Calculated properties

Compound & Case & Functional & Remark & Result \\
\hline
gaseous TaF4(py) & name: tetrafluoro(pyridine)tantalum & ωB97M-V//ωB97X-D3(BJ) & not checked against measurements & adiabatic ionization energy 6.05 eV \\
gaseous TiClI & name: chloroiodotitanium & r2SCAN-D4//ωB97X-D3(BJ) & not checked against measurements & adiabatic ionization energy 7.76 eV \\
gaseous IrO2Cl & name: chlorodioxoiridium & ωB97M-V//ωB97X-D3(BJ) & not checked against measurements & adiabatic ionization energy 10.52 eV; adiabatic electron affinity (AEA) 2.77 eV \\
gaseous NiFCl & name: chlorofluoronickel & r2SCAN-D4//ωB97X-D3(BJ) & not checked against measurements; a ground state's spin is unsure & adiabatic ionization energy 11.24 eV \\